Within harmonic transition-state theory on RPBE//rev-vdW-DF2, iodine transfer from adsorbed SiBrI3 to the Si-terminated HfSi(210) surface (b < c < a setting) to form adsorbed SiBrI2 (remark: it probably has a faster way to split; a reactant or product has no intact minimum) is found to have a log10 of the reverse reaction rate per site in s⁻¹ at unit coverages and 300 °C of 6.3.
BH3* → BH2* + H* on Ru(0001) precovered with 11.8 F/nm² (A = 1.02 nm²) was studied in harmonic transition-state theory on RPBE//rev-vdW-DF2 (remark: the barrier may be too high, as the path starts above the reactants' lowest state), where its log10 of the reverse reaction rate per site in s⁻¹ at unit coverages and 300 °C equals 1.4.
the reaction MoCp2* + H* → Mo(Cp)* + CpH* on Si-terminated hexagonal MoSi2(10-11) was studied in harmonic transition-state theory on rev-vdW-DF2 (remark: this method missed its lab check on barriers; the path may rise further; only an estimate, as no saddle converged), where its log10 of the reverse reaction rate per site in s⁻¹ at unit coverages and 300 °C equals -1.4.
the dissociation of adsorbed SiH3CH3 into adsorbed SiH2CH3 and adsorbed H on the Si-terminated (011) surface of MnP-type RhSi (b < a < c setting) precovered with 8.8 Cl per nm² (A = 1.58 nm²) was studied in harmonic transition-state theory on RPBE//rev-vdW-DF2 (remark: may be too fast, as any rise to the separated fragments isn't counted), where its log10 of the reverse reaction rate per site in s⁻¹ at unit coverages and 300 °C equals 6.1.
Within harmonic transition-state theory on rev-vdW-DF2, the reaction SiH2Cl2* → SiH2Cl* + Cl* on Ni-terminated δ-Ni2Si(100) (axes b < a < c) precovered with 5.7 CO per nm² (A = 1.05 nm²) (remark: this method missed its lab check on clean surfaces' barriers; the layer rearranges into a higher form than its reference, and a lower one may exist; the barrier may be too high, as the path starts above the reactants' lowest state; the saddle has no imaginary mode on a rigid slab; the barrier may be too low, as DFT didn't follow the whole path) is found to have a log10 of the reverse reaction rate per site in s⁻¹ at unit coverages and 300 °C of 3.2.
the reaction Rh(acac)(cod)* + O* → Rh(CH3C(O)CHC(CH2)O)(cod)* + OH* on Rh(100) (acac: acetylacetonate, cod: 1,5-cyclooctadiene) was studied in harmonic transition-state theory on r2SCAN+rVV10//rev-vdW-DF2 (remark: the same calculation in rev-vdW-DF2 missed its lab check on barriers; a bond is so stretched that an adsorbate may be little more than its pieces), where its log10 of the reverse reaction rate per site in s⁻¹ at unit coverages and 300 °C equals 1.6.
Within harmonic transition-state theory on r2SCAN+rVV10//rev-vdW-DF2, the reaction SiIN(CH3)2* → SiN(CH3)2* + I* on Si/Ti-terminated C54-TiSi2(131) (axes a < b < c) (remark: the same calculation in rev-vdW-DF2 missed its lab check on barriers) is found to have a log10 of the reverse reaction rate per site in s⁻¹ at unit coverages and 300 °C of 5.6.
the reaction Ni(iPr-dad)2* → Ni(iPr-dad)* + iPr-dad* on Ni(111) (iPr-dad: 1,4-diisopropyl-1,4-diazabutadiene) was studied in harmonic transition-state theory on RPBE//rev-vdW-DF2 (remark: the barrier may be far too high, as the path may not begin at the reactant's lowest pose; DFT didn't follow the whole path), where its log10 of the reverse reaction rate per site in s⁻¹ at unit coverages and 300 °C equals -7.3 and its log10 γ at 300 °C, γ = reaction probability per gas-surface collision equals -27.6.
the reaction Al(EtCp)Cl* → AlCl* + (EtCp)* on Al-terminated NiAl(100) was studied in harmonic transition-state theory on rev-vdW-DF2 (remark: this method missed its lab check on barriers; the barrier may be far too high, as the path may not begin at the reactant's lowest pose; no saddle, as the path falls straight to the products), where its log10 of the reverse reaction rate per site in s⁻¹ at unit coverages and 300 °C equals 0.7.
Within harmonic transition-state theory on r2SCAN+rVV10//rev-vdW-DF2, the Ru(CH3)F4* fragmentation step giving RuF4* + CH3* on a RuAl(110) slab with an Al/Ru mixed termination (remark: the same calculation in rev-vdW-DF2 missed its lab check on barriers; the energy of spin polarization is rev-vdW-DF2's; the barrier may be far too high, as the top wasn't joined to the reactant; no saddle, as the path falls straight to the products; the slab's lower magnetic state isn't used) is found to have a log10 of the reverse reaction rate per site in s⁻¹ at unit coverages and 300 °C of 5.1.
the reaction Cu(cyclo[CH2CH2CHCHCH2CHCHCH])(hfac)* → Cu(hfac)* + cyclo[CH2CH2CHCHCH2CHCHCH]* on Al/Cu-terminated η2-CuAl(001) (axes b < c < a) (hfac: hexafluoroacetylacetonate) was studied in harmonic transition-state theory on r2SCAN+rVV10//rev-vdW-DF2 (remark: the same calculation in rev-vdW-DF2 missed its lab check on barriers; no saddle, and the path may rise further), where its log10 of the reverse reaction rate per site in s⁻¹ at unit coverages and 300 °C equals 10.8.
the decomposition of *HCOOH to *HCO and *OH on CO-modified Mo(110) (CO coverage 7.1 nm⁻²) (A = 1.12 nm²) was studied in harmonic transition-state theory on rev-vdW-DF2 (remark: this method missed its lab check on clean surfaces' barriers; the layer rearranges into a higher form than its reference, and a lower one may exist), where its log10 of the reverse reaction rate per site in s⁻¹ at unit coverages and 300 °C equals -2.0.
the surface reaction O3* → O2* + O* over Ir(111) at a Me-amd coverage of 2.5 per nm² (1.61 nm² cell, Me-amd: N,N'-dimethylacetamidinate) was studied in harmonic transition-state theory on optB88-vdW//rev-vdW-DF2 (remark: the same calculation in rev-vdW-DF2 missed its lab check on clean surfaces' barriers; an adsorbed state may be short-lived; no saddle was found on the path; may be too fast, as any rise to the separated fragments isn't counted), where its log10 of the reverse reaction rate per site in s⁻¹ at unit coverages and 300 °C equals -5.2.
the reaction Cu(hfac)(vtms)* → Cu(hfac)* + vtms* on Cu(111) (hfac: hexafluoroacetylacetonate, vtms: vinyltrimethylsilane, SiC5H12) was studied in harmonic transition-state theory on RPBE//rev-vdW-DF2 (remark: only an estimate, as no saddle converged), where its log10 of the reverse reaction rate per site in s⁻¹ at unit coverages and 300 °C equals 1.7 and its log10 γ at 300 °C, γ = reaction probability per gas-surface collision equals -24.3.
the surface reaction Mo(NH2)(CO)3(ads) → Mo(CO)3(ads) + NH2(ads) on Mo/N-terminated β-Mo2N(001) was studied in harmonic transition-state theory on RPBE//rev-vdW-DF2 (remark: a ligand is bound by another atom than usual), where its log10 of the reverse reaction rate per site in s⁻¹ at unit coverages and 300 °C equals 12.7.
the reaction MoOCl4* + SiCl3* → MoOCl3* + SiCl4* on the Si-terminated Mo5Si3(110) surface was studied in harmonic transition-state theory on RPBE//rev-vdW-DF2 (remark: a bond is so stretched that an adsorbate may be little more than its pieces; the barrier may be too low, as DFT didn't follow the whole path; a much lower path may exist), where its log10 of the reverse reaction rate per site in s⁻¹ at unit coverages and 300 °C equals -5.9.
Si3H8(ads) → SiH3SiH2(ads) + SiH3(ads) on NbSi2(10-12) (Si termination, I precoverage 5.2 nm⁻²) (A = 1.53 nm²) was studied in harmonic transition-state theory on r2SCAN+rVV10//rev-vdW-DF2 (remark: the same calculation in rev-vdW-DF2 missed its lab check on clean surfaces' barriers; the layer rearranges into a higher form than its reference, and a lower one may exist; an adsorbed state may be short-lived; DFT didn't follow the whole path), where its log10 of the reverse reaction rate per site in s⁻¹ at unit coverages and 300 °C equals -3.4.
Within harmonic transition-state theory on r2SCAN+rVV10//rev-vdW-DF2, scission of surface-bound CHC into surface-bound CH and a carbon adatom on the Si/Ti termination of Ti5Si3(0001) (remark: the same calculation in rev-vdW-DF2 missed its lab check on barriers; run without spin, with rev-vdW-DF2's change with spin added; the program warned about an electronic state; an adsorbed atom has sunk below the surface) is found to have a log10 of the reverse reaction rate per site in s⁻¹ at unit coverages and 300 °C of -23.3.
Within harmonic transition-state theory on optB88-vdW//rev-vdW-DF2, the elementary step SiH2Cl2* → SiHCl2* + H* on the F-precovered (5.1 per nm²) Si-terminated IrSi(011) surface, axes b < a < c (A = 1.57 nm²) (remark: the same calculation in rev-vdW-DF2 missed its lab check on clean surfaces' barriers) is found to have a log10 of the reverse reaction rate per site in s⁻¹ at unit coverages and 300 °C of 1.9.
Si3H8* → SiH3SiHSiH3* + H* over RuSi(110) in the CsCl structure type, Ru/Si-terminated, carrying 6.2 CO/nm² (A = 0.97 nm²) was studied in harmonic transition-state theory on rev-vdW-DF2 (remark: this method missed its lab check on clean surfaces' barriers; an adsorbed state may be short-lived; the barrier may be too high, as the path starts above the reactants' lowest state), where its log10 of the reverse reaction rate per site in s⁻¹ at unit coverages and 300 °C equals 4.7.
the dissociation of adsorbed CH2 into adsorbed CH and H on Al(CH3)-precovered Al/Rh-terminated RhAl(110) (5.9 Al(CH3)/nm²) (A = 1.01 nm²) was studied in harmonic transition-state theory on optB88-vdW//rev-vdW-DF2 (remark: the same calculation in rev-vdW-DF2 missed its lab check on clean surfaces' barriers; an adsorbed state may be short-lived; the surface itself rearranges; only an estimate, as no saddle converged), where its log10 of the reverse reaction rate per site in s⁻¹ at unit coverages and 300 °C equals 5.5.
the reaction Si2H6* + Cl* → SiH3SiH2* + HCl* on the Co/Si-terminated CoSi2(110) surface was studied in harmonic transition-state theory on RPBE//rev-vdW-DF2 (remark: a bond is so stretched that an adsorbate may be little more than its pieces; only an estimate, as no saddle converged; a reactant or product has no intact minimum), where its log10 of the reverse reaction rate per site in s⁻¹ at unit coverages and 300 °C equals 1.3.
Within harmonic transition-state theory on RPBE//rev-vdW-DF2, SiH2I2* dissociation to SiH2I* + I* on the (110) face of Si-terminated Mo3Si carrying 3.7 N(CH3)2 per nm² (A = 1.35 nm²) (remark: the layer rearranges into a higher form than its reference, and a lower one may exist; the search may have missed a lower arrangement of the layer) is found to have a log10 of the reverse reaction rate per site in s⁻¹ at unit coverages and 300 °C of 4.6.
Si3H8* → SiH3SiH2* + SiH3* on NiSi2(111) with Si termination and a CH2CHCH2 precoverage of 5.2 per nm² (A = 1.15 nm²) was studied in harmonic transition-state theory on r2SCAN+rVV10//rev-vdW-DF2 (remark: the same calculation in rev-vdW-DF2 missed its lab check on clean surfaces' barriers; the surface itself rearranges; the layer rearranges into a higher form than its reference, and a lower one may exist; the layer has a lower arrangement that the search missed; the search may have missed a lower arrangement of the layer; no saddle, and the path may rise further), where its log10 of the reverse reaction rate per site in s⁻¹ at unit coverages and 300 °C equals -7.8.